ScAl$_{2}$Si$_{2}$ in No. 164, Mn$_\text{Sc}$, 7.14% Mn by GGA-PBEsol → lattice constant a 4.106 Å, lattice constant c 6.169 Å, mean distance from the doped site to its 6 nearest neighbours 2.693 Å, change in volume per atom -0.535 %
Sc$_{2}$Al in No. 194, In$_\text{Al}$, 8.33% In by r²SCAN → lattice constant a 4.904 Å, lattice constant c 6.179 Å, mean distance from the doped site to its 11 nearest neighbours 3.136 Å, change in volume per atom 0.703 %